Calculated properties

compound & symmetry & method & formation energy [eV/atom] \\
\hline
Nb2EuLi2O7 & I4/mmm, no. 139 & r2SCAN & -2.92 \\
Pm4S3 & R-3m, no. 166 & r2SCAN+rVV10 & -2.00 \\